crystal & symmetry & system & theory & remark & formation energy [eV] \\
\hline
Pd$_{2}$Ni$_{3}$GeSi$_{3}$ & Amm2 & neutral Ni-site vacancy (site 2 of 2), 36-atom cell, μ$_{i}$ = μ$_{i}$(pure element) & GGA-PBEsol & - & 1.3 \\
La$_{2}$PdNi$_{4}$Sb$_{3}$ & P$\bar{4}$m2 & neutral Ni-on-Sb antisite (4-fold site), 30-atom cell, μ$_{i}$ = μ$_{i}$(pure element) & HSE & doubtful: it includes the strain energy of another functional's geometry & 3.4 \\
Zr$_{2}$FePt$_{9}$ & P4/mmm & neutral Fe-on-Pt antisite (site 1 of 4), 24-atom cell, μ$_{i}$ = μ$_{i}$(pure element) & PET-OMat-S (machine-learned potential) & not the ground state & 0.2 \\
Ti$_{4}$AuSbN$_{2}$ & P$\bar{6}$m2 & neutral N-site vacancy, 32-atom cell, μ$_{i}$ = μ$_{i}$(pure element) & optB86b-vdW & doubtful: it includes the strain energy of another functional's geometry & 4.2 \\
KBa$_{2}$BiO & P4/mmm & neutral Bi-site vacancy, 40-atom cell, μ$_{i}$ = μ$_{i}$(pure element) & r2SCAN+D3(BJ)-ATM & - & 3.9 \\
Cd$_{2}$SeTe & P$\bar{4}$m2 & neutral Te self-interstitial, 32-atom cell, μ$_{i}$ = μ$_{i}$(pure element) & r²SCAN & - & 1.6 \\
W$_{2}$TiSi$_{2}$C$_{5}$ & R3m & neutral Ti-on-W antisite (site 2 of 2), 40-atom cell, μ$_{i}$ = μ$_{i}$(pure element) & r²SCAN & - & -1.8 \\
Ba$_{5}$Sr$_{4}$ & I4/mmm & neutral Sr self-interstitial, barium-rich, 27 atoms/cell & optB88-vdW & doubtful: it includes the strain energy of another functional's geometry & 2.0 \\
MgIn$_{12}$Sn$_{3}$ & P4/mmm & neutral Mg-on-In antisite (site 4 of 5), 32-atom cell, μ$_{i}$ = μ$_{i}$(pure element) & r²SCAN & - & -0.3 \\
In2GaBP4 & Pm & neutral P vacancy (site 1 of 4), 32-atom cell, from the pure elements & r²SCAN & - & 0.8 \\
CaAuAl & Pnma & neutral Ca vacancy, 24-atom cell, from the pure elements & r2SCAN+SOC & doubtful: it includes the strain energy of another functional's geometry & 2.6 \\
Te$_{2}$As$_{2}$Se & - & neutral As-site vacancy in a sheet, 60-atom cell, μ$_{i}$ = μ$_{i}$(pure element) & PET-OMAD-S (machine-learned potential) & - & 0.7 \\
FePt4Ni3 & P4mm & neutral Ni vacancy (next to 2 Fe, 6 Ni and 4 Pt), 32-atom cell, from the pure elements & r²SCAN & - & 1.3 \\
As2K3Na2Rb & P3m1 & neutral Na antisite on the K site (next to 4 As, 3 K, 3 Na and 1 Rb), 32-atom supercell, elemental reference states & PET-OMat-S (machine-learned potential) & - & 0.0 \\
Mg$_{5}$VO$_{6}$ & C2/m & neutral Mg-site vacancy (site 1 of 3), 36-atom cell, μ$_{i}$ = μ$_{i}$(pure element) & HSE & doubtful: it includes the strain energy of another functional's geometry & 2.6 \\
Ge$_{2}$Sb$_{4}$STe$_{7}$ & Cm & neutral Sb-on-Ge antisite (6-fold site), 42-atom cell, μ$_{i}$ = μ$_{i}$(pure element) & r2SCAN+rVV10 & - & 0.2 \\